formula; space group; case; theory; remark; apparent Hall density at T = 295 K based on the magnitude of the average R_H [×10²² cm⁻³]; Hall-effect mobility at 295 K per nm of carrier mean free path [cm² V⁻¹ s⁻¹]
Sc₂Ir; Fd-3m, No. 227; crystal structure from r2SCAN; r²SCAN + Boltzmann transport with a constant mean free path; this method missed its lab check; 1.02; 2.07
IrSn₂; Fm-3m, No. 225; crystal structure from r2SCAN; LAK + Boltzmann transport with a constant mean free path; the same calculation in r2SCAN missed its lab check; 1.69; 2.94